Computed values

With SevenNet-l3i5 (machine-learned potential), we obtain for Ni<sub>4</sub>AuAgSn<sub>4</sub> in Pm a bulk modulus B<sub>0</sub> of 102 GPa.